A neutral S vacancy (site 1 of 10) in Hf2Zr2NbS10 (P3m1) (45-atom cell) was studied in r2SCAN+D3(BJ), where its avg. 1NN radial relaxation around the defect (+ outward, − inward) equals 0.281 angstrom and its greatest distance moved by any host atom equals 0.306 angstrom.

Within MACE-MPA-0 (machine-learned potential), a tellurium atom occupying a selenium lattice site (next to 3 Cd and 1 Mg) in tetragonal ordered Mg₀.₁₂₅Cd₀.₇₅Zn₀.₁₂₅Se (P4̄2m, tetragonal) (site fraction 1/16) is found to have a substitution energy E_sub of 0.51 eV.

Within HSE06, the (110) facet of tetragonal intermetallic Y₃Ru₂Au (P4/mmm, tetragonal) (film 7.2 angstroms in thickness) (remark: doubtful: it includes the strain energy of another functional's geometry) is found to have a surface energy σ of 1.57 J m⁻².

Within PBEsol, N substituting for O in Pb2OClI (C2/m) (1 in 6) is found to have a substitution energy E_sub of 4.61 eV.

Within HSE06, the (112̄0) facet of rhombohedral KBiSeTe (R3m, rhombohedral) (film 8.7 angstroms in thickness) is found to have a surface energy σ of 0.24 J m⁻².

Within r2SCAN+D3(BJ), rhombohedral hafnium zirconium vanadium telluride HfZrVTe₆ (R3, rhombohedral) is found to have a net magnetization of 0.19 μ_B/atom.

Within PBEsol+DMFT, the (001) facet of monoclinic titanium manganese oxide TiMnO₄ (P2/c, monoclinic) (film 9.7 angstroms in thickness) (remark: not the ground state) is found to have a largest paramagnetic-state d-shell local moment at long times of 2.912 μ_B and a maximum equal-time d-shell moment of 3.112 μ_B.

The (010) facet of orthorhombic intermetallic Sc₆Zn₅Sn (Cmmm, orthorhombic) (film 21.3 angstroms in thickness) was studied in r2SCAN, where its electron work function equals 3.79 eV.

A sulfur atom occupying an oxygen lattice site (site 3 of 6) in alpha-CuI₂O₆ (site fraction 1/24) was studied in r2SCAN+rVV10 (remark: doubtful: it includes the strain energy of another functional's geometry), where its substitution energy E_sub equals 2.14 eV.

Within HSE06, monoclinic ruthenium palladium nickel germanide Ru₂PdNiGe₄ (Pm, monoclinic) is found to have a DOS within ~0.4 eV of EF of 0.211 states/eV per atom.

Within EV93, Cd2Zn4STe5 (P1) is found to have a calculated largest gap near EF of 1.434 eV and a calculated energy separation between the highest filled and lowest empty states of 1.434 eV.

Within HSE12, a 2D sheet of Sc₂CF₂ is found to have an EA of 3.20 eV.